Q: What does hybrid DFT (HSE06) give for TiHfSe4 (Pmn2_1, no. 31)?
A: The calculated band gap is 0.7 eV.

Task: estimate the DFT (PBEsol) result for CaBi (P63/mmc) (-0.8% biaxial strain in the (0001) plane).
Answer: calculated band gap 0.0 eV

Q: What does GW (G0W0 from r2SCAN) give for MgNaSb (P4/nmm, no. 129)?
A: The calculated band gap is 2.0 eV.

Task: estimate the DD-r2SCANH result for wurtzite ZnO (-1.2% biaxial strain in the (10-10) plane).
Answer: calculated band gap 3.3 eV
In the lab, unstrained ZnO (wurtzite, P63mc) shows a band gap of 3.37 eV (bulk).

Task: estimate the hybrid DFT (HSE06) result for RbK2ReO4 (I-4) (+1.6% biaxial strain in the (001) plane).
Answer: calculated band gap 3.4 eV

Task: estimate the hybrid DFT (HSE06) result for B2Ga2Al3P7 (R3m).
Answer: calculated band gap 1.8 eV

Task: estimate the DFT (PBEsol) result for Al4InSbAs4 (R3m, no. 160) (+1% biaxial strain in the (11-20) plane).
Answer: calculated band gap 0.4 eV

Task: estimate the hybrid DFT (HSE06) result for MgLaY (I4mm) (+1.12% shear strain between [110] and [001]).
Answer: calculated band gap 0.0 eV

Q: What does DFT (PBEsol) give for NbNi4Ga (C2/m) (-1% biaxial strain in the (010) plane)?
A: The calculated band gap is 0.0 eV.

Q: What does r2SCAN0 give for Cu2CdGeSSe3 (Cm) (at 2 GPa)?
A: The calculated band gap is 2.1 eV.

Task: estimate the hybrid DFT (HSE06) result for Al3Ga2P3As2 (Imm2, no. 44).
Answer: calculated band gap 2.1 eV

Q: What does hybrid DFT (HSE06) give for Cd6S3Se2Te (C2/m)?
A: The calculated band gap is 0.0 eV.

Q: What does HSE06+D3(BJ) give for InGeS3 (C2/m) (-2% biaxial strain in the (001) plane)?
A: The calculated band gap is 1.8 eV.

Q: What does r2SCAN+D3(BJ) give for Ag2KCsO4 (C2, no. 5)?
A: The calculated band gap is 1.6 eV.

Q: What does HISS+SOC give for PbS2 (I4/mcm, no. 140)?
A: The calculated band gap is 0.5 eV.

Task: estimate the GW (G0W0 from r2SCAN) result for Ca2ZrGeN4 (P2/m) (at 4 GPa).
Answer: calculated band gap 1.7 eV

Task: estimate the DFT (r2SCAN) result for LiAuNb (Cmme, no. 67) (on the lattice of NbAuAg).
Answer: calculated band gap 0.0 eV

Task: estimate the hybrid DFT (HSE06) result for CaBaLi2As2 (P-3m1, no. 164).
Answer: calculated band gap 1.2 eV

Q: What does HSEsol+SOC give for GaCuGe2O6 (R3, no. 146) (remark: doubtful)?
A: The calculated band gap is 1.3 eV.

Q: What does GW (G0W0 from HSE06) give for hexagonal BN?
A: The calculated band gap is 6.4 eV.
As measured, it has a band gap of 5.95 eV (hexagonal).

Task: estimate the rSCAN result for B2PAs (Pmc21).
Answer: calculated band gap 1.0 eV

Task: estimate the DFT (PBEsol) result for InAl4P5 (I-4m2).
Answer: calculated band gap 1.4 eV

Q: What does SCAN give for Cu2RhTi (I4/mmm, no. 139)?
A: The calculated band gap is 0.0 eV.

Task: estimate the DFT (r2SCAN) result for SnGaAgO4 (I-4, no. 82) (on the lattice of AgScSnO4).
Answer: calculated band gap 1.1 eV

Task: estimate the HSE12 result for Rb2TeBr3Cl3 (Cm, no. 8).
Answer: calculated band gap 3.3 eV

Q: What does r2SCAN+rVV10 give for CdHg4Se3Te2 (Imm2) (-0.8% biaxial strain in the (001) plane)?
A: The calculated band gap is 0.0 eV.

Task: estimate the DFT (PBEsol) result for GaInB2As4 (Amm2, no. 38) (on the lattice of InGaB2P4).
Answer: calculated band gap 0.0 eV

Q: What does hybrid DFT (HSE06) give for Cu2TeS (Cmc2_1, no. 36) (on the lattice of Ag2TeS) (remark: doubtful)?
A: The calculated band gap is 0.5 eV.

Q: What does DD-r2SCANH give for PtSiS (Pca21)?
A: The calculated band gap is 1.8 eV.

Task: estimate the HSEsol result for Al2Mg2CaN4 (Cm, no. 8).
Answer: calculated band gap 3.4 eV

Task: estimate the DFT (PBEsol) result for AuAsO2 (P21/m) (+1.6% biaxial strain in the (001) plane, other dimensions held).
Answer: calculated band gap 1.3 eV

Q: What does HISS+SOC give for ZnCs4P2 (R-3m, no. 166)?
A: The calculated band gap is 1.7 eV.